DFT results

Calculations on the gas-phase formation of Zn(SiH$_{3}$)(CH$_{3}$) and SiH$_{3}$CH$_{3}$ from Zn(CH$_{3}$)$_{2}$ and Si$_{2}$H$_{6}$ by silylation with PW6B95-D3(BJ)//ωB97X-D3(BJ) (remark: not checked against measurements) yield an activation enthalpy at 298 K (from separated reactants, singlet path) of 143.7 kJ/mol.
With B2GP-PLYP-D3(BJ)//ωB97X-D3(BJ), we obtain for the gas-phase dissociative ionization e⁻ + NH2OH → HONH + H⁺ + 2 e⁻ (parent molecule: hydroxylamine) (remark: this method's mean absolute error is over its lab check's limit) a thermochemical threshold energy at 0 K of 17.06 eV.
Calculations on a Cl atom (bonded to 3 Mo of the surface; one of 2 alike) of reacted TiCl4 (split into Cl2Ti (on Mo and O) and 2 × Cl (on Mo)) on Mo(110), with half a layer of O in threefold hollows (2×1) (coverage 0.89 per nm²) with PBEsol ΔSCF on r²SCAN+rVV10 geometries (remark: its lab check passed, but had no case like this; other products may be lower) yield a core-level Cl 2p3/2 binding energy (from the Fermi level, calibrated to one measured line) of 199.01 eV.
Calculations on the gas-phase dissociation SiMe2(nBu) → SiMe(nBu) + CH3 with PBE0-D3(BJ)//ωB97X-D3(BJ) (remark: not checked against measurements) yield a bond dissociation energy at 0 K of 2.84 eV.